Simulation summary

compound; symmetry; method; volume [Å³/atom]
CoGaAl; Pmmm; r2SCAN; 14.6